Computed values

DFT-r2SCAN predicts that Mn_Al at the Σ7 (321)[$\bar{1}$11] STGB in CsCl-type RuAl (areal solute density 3.0 atoms/nm²) (remark: the solute's site lies off the boundary plane) has a minimum Mn-Ru distance of 2.50 Å, a minimum Mn-Al distance of 2.72 Å, a Bader charge on the manganese solute of 0.64 e, a solute-induced expansion normal to the boundary (relative to the clean boundary) of -0.03 Å and a local magnetic moment on the Mn solute of 3.22 Bohr magnetons.